formula, symmetry, case, functional, remark, ΔE_f [eV/atom], expt.
Pd3Ag4, Immm, -, vdW-DF3-opt1, doubtful: it includes the strain energy of another functional's geometry, -0.05, -
CaYPt2, Amm2, -, DFT-HSE06, doubtful: it includes the strain energy of another functional's geometry, -1.16, -
TiBi2, Fddd, -, rev-vdW-DF2, doubtful: it includes the strain energy of another functional's geometry, -0.09, -
Ga6P5As, C2, -, PET-OMAD-S (machine-learned potential), -, -0.39, -
K2NaZnF6, Fm-3m, -, DFT-PBEsol, -, -2.40, -
Fe5Co3Pt2, P4/mmm, -, DFT-HSE06, doubtful: it includes the strain energy of another functional's geometry, -0.42, -
W6Ag, R-3, -, DFT-r2SCAN, -, 0.30, -
NbV3Au2, Amm2, -, PET-OMat-S (machine-learned potential), -, -0.03, -
Ba3Pd4Zn4, I-43m, -, DFT-r2SCAN, -, -0.52, -
BeHgS2, Pmn21, -, DFT-r2SCAN, -, -0.68, -
Ge2SSe, P21/c, -, rev-vdW-DF2, -, -0.32, -
Ti2PdNi2, P4/mbm, -, MACE-MPA-0 (machine-learned potential), -, -0.48, -
Ag2Ga2TeSe3, P1, -, DFT-PBEsol, -, -0.25, -
V2MoSi2, P4/mbm, -, r2SCAN-L, doubtful: it includes the strain energy of another functional's geometry, -0.38, -
CoTe2, C2/m, -, r2SCAN+rVV10, -, -0.18, "CoTe2 (Pnnm): formation enthalpy -19.5 kcal/mol, or -0.282 eV/atom (measured at 603-723 K, corrected to 298 K with estimated heat capacity change, emf cell)"
ZrNi2Cu, I4/mmm, -, MACE-MPA-0 (machine-learned potential), -, -0.32, -
La2Pt6Zn, P-3m1, -, DFT-HSE06, doubtful: it includes the strain energy of another functional's geometry, -1.04, -
CdHgZn2S4, I-4, -, DFT (LDA), -, -0.70, -
LiHg2InS4, Pmn21, -, PBEsol+D3(BJ), doubtful: it includes the strain energy of another functional's geometry, -0.70, -
La2Cu6P3, P-62m, -, DFT-HSE06, doubtful: it includes the strain energy of another functional's geometry, -0.68, -
YRhGe, Pnma, -, DFT-PBEsol, -, -1.03, -
InAl3As2Sb2, R3m, -, MACE-MPA-0+D3(BJ) (machine-learned potential), -, -0.16, -
AlGeTe3, Cmc21, "2D sheet, 1 layer", rev-vdW-DF2, -, -0.14, -
Sc2PAs, R-3m, -, DFT-PBEsol, -, -1.49, -
Ti8GaC4, I4/m, -, MACE-MPA-0 (machine-learned potential), -, -0.70, -
BiSbSe2Te, R3m, "2D sheet, 1 layer", r2SCAN+D4, doubtful: it includes the strain energy of another functional's geometry, -0.22, -
Be3N2, P63/mmc, -, r2SCAN+D3(BJ)-ATM, -, -1.21, "formation enthalpy -136.5 kcal/mol, or -1.184 eV/atom (β, hexagonal, 298 K)"
In3Ga3STe5, Cm, "2D sheet, 1 layer", PET-OMat-S+D3(BJ) (machine-learned potential), -, -0.25, -
FePt2Ni8, C2/m, -, MACE-MPA-0 (machine-learned potential), -, -0.07, -
Zr3W3N4, C2, -, DFT-PBEsol, -, -0.92, -
MoAl2, Cmcm, -, PET-MAD-S 1.6 (machine-learned potential), -, -0.31, -
V5Mo7, C2/m, -, DFT-PBEsol, -, -0.12, -